{"compound": "CoZrO3", "space_group": "#148", "method": "DFT (r2SCAN)", "remark": "doubtful", "directionally averaged hole effective mass (harmonic mean) [m_e]": 5.495}
{"compound": "BaSr2AlO4F", "space_group": "I4/mcm", "system": "-0.8% biaxial strain in the (110) plane", "method": "r2SCAN+D3(BJ)-ATM", "directionally averaged hole effective mass (harmonic mean) [m_e]": 1.867, "strain energy Es [meV atom⁻¹]": 1.267, "⟨σ∥⟩ (tension positive) [GPa]": -1.748}
{"compound": "YAlO3 perovskite", "system": "(100) plane strained biaxially by +1%", "method": "DFT (r2SCAN)", "directionally averaged hole effective mass (harmonic mean) [m_e]": 1.058, "strain energy Es [meV atom⁻¹]": 2.403, "⟨σ∥⟩ (tension positive) [GPa]": 4.002}
{"compound": "GaBN2", "space_group": "#39", "method": "DFT (LDA)", "remark": "doubtful", "directionally averaged hole effective mass (harmonic mean) [m_e]": 1.195}
{"compound": "beta-Ga2Se3", "system": "shear strain of +5.4% between the [100] and [010] directions", "method": "DFT (PBEsol)", "directionally averaged hole effective mass (harmonic mean) [m_e]": 0.279, "strain energy Es [meV atom⁻¹]": 5.474, "τ [GPa]": 1.327}
{"compound": "La2CrAlO6", "space_group": "#123", "method": "r2SCAN+rVV10", "remark": "not the ground state", "directionally averaged hole effective mass (harmonic mean) [m_e]": 1.739, "largest single-site spin moment (m_max) [Bohr magnetons]": 2.431}
{"compound": "Cd5ZnSSe5", "space_group": "#156", "method": "GLLB-SC", "directionally averaged hole effective mass (harmonic mean) [m_e]": 0.303}
{"compound": "La2TaNbO8", "space_group": "#5", "system": "(100) plane strained biaxially by +0.8%", "method": "DFT (PBEsol)", "directionally averaged hole effective mass (harmonic mean) [m_e]": 1.955}
{"compound": "InS", "space_group": "#58", "system": "+1.5% uniaxial deformation along [001], cell otherwise fixed", "method": "PBEsol+D3(BJ)", "remark": "doubtful: a control may not isolate what it is meant to, or may not be quite as described", "directionally averaged hole effective mass (harmonic mean) [m_e]": 0.718}
{"compound": "ZrSnSe2S2", "space_group": "#81", "system": "pressure: 1.5 GPa", "method": "DFT (LDA)", "remark": "doubtful", "directionally averaged hole effective mass (harmonic mean) [m_e]": 1.039}
{"compound": "monoclinic Y2O3", "space_group": "#12", "method": "DFT (r2SCAN)", "directionally averaged hole effective mass (harmonic mean) [m_e]": 1.357, "median of the energy distribution of optical transitions [eV]": 9.428}
{"compound": "RuCu2O2F4", "space_group": "#12", "method": "DFT (r2SCAN)", "directionally averaged hole effective mass (harmonic mean) [m_e]": 2.282, "median of the energy distribution of optical transitions [eV]": 1.216}
{"compound": "C22H12S2", "space_group": "#4", "system": "pressure: 2 GPa", "method": "r2SCAN+D4", "directionally averaged hole effective mass (harmonic mean) [m_e]": 1.949}
{"compound": "KIBr2", "space_group": "R-3m", "method": "DFT (r2SCAN)", "directionally averaged hole effective mass (harmonic mean) [m_e]": 1.959}
{"compound": "CsNaMnCl4Br2", "space_group": "I-4m2", "method": "DFT (r2SCAN)", "remark": "doubtful", "directionally averaged hole effective mass (harmonic mean) [m_e]": 1.336}
{"compound": "calcite-type InBO3", "space_group": "#167", "method": "GLLB-SC", "directionally averaged hole effective mass (harmonic mean) [m_e]": 1.556}
{"compound": "Cs2NaScCl6 double perovskite", "space_group": "Fm-3m", "system": "+2% biaxial strain in the (001) plane, other dimensions held", "method": "rSCAN", "remark": "doubtful", "directionally averaged hole effective mass (harmonic mean) [m_e]": 1.848}
{"compound": "C9H5N", "space_group": "#2", "system": "pressure: 3 GPa", "method": "rVV10", "directionally averaged hole effective mass (harmonic mean) [m_e]": 2.127}
{"compound": "AgCdPS4", "space_group": "I-4", "system": "on the lattice of NaCdPS4", "method": "DFT (r2SCAN)", "remark": "doubtful", "directionally averaged hole effective mass (harmonic mean) [m_e]": 1.108}
{"compound": "Cd5HgS3Se3", "space_group": "#156", "method": "r2SCAN+D3(BJ)", "directionally averaged hole effective mass (harmonic mean) [m_e]": 0.272}
{"compound": "Ga5P2AsSb2", "space_group": "#119", "method": "DFT (r2SCAN)", "directionally averaged hole effective mass (harmonic mean) [m_e]": 0.128, "Hill shear modulus [GPa]": 42.71, "polycrystalline Young's modulus (Hill) [GPa]": 106.0, "elastic stiffness constant C11 [GPa]": 134.3, "elastic stiffness constant C12 [GPa]": 22.33}
{"compound": "Cd2SeTe", "space_group": "#115", "method": "PBEsol+D3(BJ)", "directionally averaged hole effective mass (harmonic mean) [m_e]": 0.136}
{"compound": "SO2", "space_group": "#41", "system": "+2% uniaxial deformation along [010], cell otherwise fixed", "method": "rev-vdW-DF2", "directionally averaged hole effective mass (harmonic mean) [m_e]": 2.042, "strain energy Es [meV atom⁻¹]": -0.064, "stress along the uniaxial loading direction (positive for tension) [GPa]": 0.358}
{"compound": "LaGaN2", "space_group": "#152", "system": "uniaxial strain ∥ [0001]: -3.6%", "method": "TASK", "remark": "doubtful", "directionally averaged hole effective mass (harmonic mean) [m_e]": 1.377}
{"compound": "Lu3ScO6", "space_group": "#148", "method": "DFT (PBEsol)", "directionally averaged hole effective mass (harmonic mean) [m_e]": 1.526}
{"compound": "Sr3Al3Ge2TaO14", "space_group": "#150", "method": "DFT (PBEsol)", "remark": "doubtful", "directionally averaged hole effective mass (harmonic mean) [m_e]": 2.942}
{"compound": "SnZn7S7Se", "space_group": "#156", "method": "DFT (r2SCAN)", "directionally averaged hole effective mass (harmonic mean) [m_e]": 0.582, "median of the energy distribution of optical transitions [eV]": 5.860}
{"compound": "Zn6Hg2S6TeSe", "space_group": "#44", "system": "(001) plane strained biaxially by +1.6%", "method": "DFT (PBEsol)", "directionally averaged hole effective mass (harmonic mean) [m_e]": 0.230, "strain energy Es [meV atom⁻¹]": 2.319, "⟨σ∥⟩ (tension positive) [GPa]": 1.101}
{"compound": "PbSrTi2O6", "space_group": "#123", "system": "pressure: 2 GPa", "method": "DFT (PBEsol)", "remark": "doubtful", "directionally averaged hole effective mass (harmonic mean) [m_e]": 1.375}
{"compound": "Na2TlPO4", "space_group": "#121", "method": "MS1", "remark": "doubtful", "directionally averaged hole effective mass (harmonic mean) [m_e]": 0.888}
{"compound": "PbSnS2", "space_group": "#38", "method": "optB88-vdW", "directionally averaged hole effective mass (harmonic mean) [m_e]": 0.220}
{"compound": "Pb4HgO5", "space_group": "#87", "method": "DFT (PBEsol)", "remark": "doubtful", "directionally averaged hole effective mass (harmonic mean) [m_e]": 0.511}